Calculations on an O atom (bonded to 1 In, 1 Ga and 2 Zn; 3.31 Å from the defect) at interstitial H (charge -1; as H on metal; nearest metals Ga at 1.7 Å, In at 2.0 Å, In at 2.4 Å, In at 3.2 Å and Ga at 3.4 Å) in low-density a-InGaZnO4 (ρ = 4.75 g/cm³) with HSE06 on r2SCAN geometries (remark: such values missed their lab check; a learned potential made the glass; usually not the lowest form at this charge) yield a ¹⁷O quadrupole coupling C_Q (eQV_zz/h) of -2.40 MHz.